DFT results

Within r²SCAN+rVV10, one HCl molecule on free-standing graphene with a 16-atom hole (four rings, fused as in pyrene) whose 10 rim atoms are replaced by O (physisorbed configuration) is found to have a maximum atomic displacement in the sheet of 0.01 Å and a net magnetic moment of 0.00 μB.